DFT results

crystal & symmetry & theory & optical absorption edge at 1 μm⁻¹ (direct transitions only) [eV] & calculated optical absorption onset relative to E_g [eV] & optical absorption edge at 10 μm⁻¹ (direct transitions only) [eV] & absorption coefficient at 589 nm from direct transitions [per μm] & ideal solar cell efficiency for a 0.5 μm thick absorber with direct absorption only [%] \\
\hline
C₁₄H₁₆N₂S₂ & P2₁/c & r²SCAN+rVV10 shifted to the HSE06 gap & 4.47 & 0.09 & 4.56 & 0.00 & 0.0 \\
Bi₆ZrO₈(PO₄)₂ & C2 & r²SCAN shifted to the HSE06 gap & 4.19 & 0.11 & 5.17 & 0.00 & 0.0 \\
sodium silver calcium bromide Na₂Ag₂CaBr₆ & C2/m & r²SCAN+rVV10 shifted to the HSE06 gap & 4.62 & 0.64 & 5.40 & 0.00 & 0.0 \\
Cs2MnZrS4 & Fddd & r²SCAN+rVV10 shifted to the HSE06 gap & 3.34 & 0.53 & 4.37 & 0.00 & 0.9 \\
CaI2·6H2O & P321 & r²SCAN+rVV10 shifted to the HSE06 gap & 4.52 & 0.18 & 6.07 & 0.00 & 0.0 \\
barium gold oxide BaAuO₂ & C2/m & r²SCAN shifted to the HSE06 gap & 3.31 & 0.56 & 3.81 & 0.00 & 2.3 \\
Rb₂TeO₄ & Ama2 & r²SCAN shifted to the HSE06 gap & 5.24 & 0.54 & 5.49 & 0.00 & 0.0 \\
zinc tin oxide Zn₂Sn₃O₈ & C2/m & r²SCAN shifted to the HSE06 gap & 3.76 & 0.48 & 4.66 & 0.00 & 0.5 \\
silver copper fluoride AgCuF₃ & C2/c & r²SCAN shifted to the HSE06 gap & 3.86 & 0.00 & 3.87 & 0.00 & 0.1 \\
rubidium thallium indium chloride RbTl₂InCl₄ & P2/m & r²SCAN+rVV10 shifted to the HSE06 gap & 2.84 & 0.06 & 3.65 & 0.00 & 6.3 \\
Rb2KAsO4 & I-42m & r²SCAN shifted to the HSE06 gap & 5.63 & 0.85 & 6.18 & 0.00 & 0.0 \\
LaPaGe₂O₈ & I-4m2 & r²SCAN shifted to the HSE06 gap & 4.68 & 0.07 & 4.74 & 0.00 & 0.0 \\